H/Si(111) (1 ML, on-top sites), ordered monolayer of the alkene C9H10 (Si-H* + R-CH=CH2 → Si-CH2CH2R*, R = benzyl), 3.91 molecules per nm², 2 per cell by optB88-vdW on rev-vdW-DF2 geometries (remark: this kind of calculation missed its lab check; such changes were mostly too negative) => coating-induced vacuum level shift without band bending -0.65 eV